Calculated properties

crystal & case & theory & remark & absolute IR intensity A per cell (E-field perpendicular to the surface) [km/mol] \\
\hline
NH$_{2}$/H-terminated AlN(10$\bar{1}$0) (one NH$_{2}$ on each surface Al, one H on each surface N) & band of the torsion of NH2 bonded to Al (mixed with the rock of NH2 bonded to Al; wag of NH2 bonded to Al; one mode per cell), 0.9 nm² supercell & DFT-PBEsol & not checked against measurements & 13 \\